First-principles data

Q: What does LAK on r2SCAN geometries give for an H atom (neighbours Zn at 1.75 Å (which has 3 O), Zn at 1.78 Å (3 O), Ga at 2.05 Å (3 O); nearest O at 2.48 and 2.53 Å; H at 2.20 Å) at an O vacancy holding two H (charge 0; as two H on metals; the missing O was bonded to 1 In, 1 Ga and 2 Zn; nearest metals Ga at 1.8 Å, Zn at 2.0 Å, In at 2.2 Å, Zn at 2.3 Å and In at 3.6 Å) in amorphous InGaZnO4 (cooled at 270 K/ps) (remark: such values missed their lab check, which had only other elements; a learned potential made the glass)?
A: The quadrupole coupling C_Q of ²H is -0.038 MHz and the field-gradient asymmetry η is 0.25.